DFT results

ScBiO3 in Pnma, no. 62, (100) surface, slab thickness = 8.8 Å by HSE06 hybrid DFT -> ionization potential 6.08 eV
Ca2CdBi2 in Cmc21, (100) surface, 9.5 Å film by GGA-PBEsol -> ionization potential 3.90 eV
Li4OBr2 in I4/mmm, (100) surface, 7.8 Å film by r2SCAN+D3(BJ)-ATM -> ionization potential 5.98 eV
LiCaBi in Pnma, no. 62, (100) surface, slab thickness = 11.5 Å by DFT-LDA (remark: doubtful: the cell's symmetry or starting geometry may have kept it from a lower structure) -> ionization potential 3.56 eV
Sr3SeTe2 in Immm, no. 71, (001) surface, slab thickness = 6.9 Å by r2SCAN meta-GGA -> ionization potential 4.11 eV
Ga3Al2P5 in C2, (100) surface, 8.6 Å film by r2SCAN meta-GGA -> ionization potential 5.01 eV
InGeI3 in Cmcm, no. 63, (110) surface, slab thickness = 12.4 Å by DFT-LDA -> ionization potential 5.84 eV
chromium selenide bromide in Pmmn, no. 59, isolated sheet, 1 layer thick by HSE06 hybrid DFT -> ionization potential 6.69 eV
barium aluminum sulfide in P4/nbm, no. 125, (100) surface, slab thickness = 3.8 Å by HISS+SOC -> ionization potential 6.91 eV
Ga2SeS in R3m, sheet, 1 layer by r2SCAN+D3(BJ) (remark: doubtful) -> ionization potential 6.16 eV
BeCN2 in I-4m2, no. 119, (100) surface, slab thickness = 11.8 Å by r2SCAN+rVV10 -> ionization potential 6.30 eV
Ruddlesden–Popper dipotassium nickel tetrafluoride, (001) surface, slab thickness = 19.4 Å by HSE06 hybrid DFT (remark: not the ground state) -> ionization potential 5.95 eV
KLiRhF6 in P312, no. 149, (11-20) surface, slab thickness = 7.8 Å by r2SCAN meta-GGA -> ionization potential 7.18 eV
Na2ZnPH in P21/m, no. 11, (100) surface, slab thickness = 12.0 Å by r2SCAN+D3(BJ)-ATM -> ionization potential 2.20 eV
wurtzite-derived Mg2SbN3 in Cmc21, (110) surface, 15.4 Å film by HSE06 hybrid DFT -> ionization potential 6.16 eV
K2CuNbSe4 in Fddd, no. 70, (010) surface, slab thickness = 16.7 Å by r2SCAN+rVV10 -> ionization potential 4.79 eV